Calculated properties

Crystal; Space group; System; Method; Surface formation energy [J m-2]
Ga6HgMg16PbAg8S32; P-42m; (110) face; r2SCAN meta-GGA; 0.58
Ti6Sn2O; P-3m1; (10-10) surface; r2SCAN meta-GGA; 1.50
GeO2; C2/c; (101) face; r2SCAN meta-GGA; 0.79
Na3SbO4; P2/c; (010) face; r2SCAN meta-GGA; 0.71
Ni2La; P63/mmc; (10-10) face, nonmagnetic calculation; r2SCAN meta-GGA; 1.01
Ni4AgO8; I4/m; (301) face; r2SCAN meta-GGA; 1.71
Y2AlN; Cmcm; (001) surface; r2SCAN meta-GGA; 1.12
CrSeS; Imma; (211) face; r2SCAN meta-GGA; 0.35
CuMg4Y; Cmmm; (010) face; r2SCAN meta-GGA; 0.91
Ir3Ni2La; P6/mmm; (21-31) face, nonmagnetic calculation; DFT (PBEsol); 2.37
NiAlO2; C2/m; (111) surface; r2SCAN meta-GGA; 1.10
In3TaO7; C2221; (101) surface; r2SCAN meta-GGA; 0.78